Calculated properties

- elementary step CH₃C(CH)C(CH₂)CH₂* + * → CH₃C(C)C(CH₂)CH₂* + H* on Ru(101̄5): RPBE//rev-vdW-DF2 (remark: not checked against measurements) reaction energy at infinite separation of the adsorbed species -0.49 eV
- decomposition of the SiF adsorbate to F and Si adatoms on molybdenum (110): optB88-vdW//rev-vdW-DF2 (remark: not checked against measurements) reaction energy at infinite separation of the adsorbed species 0.18 eV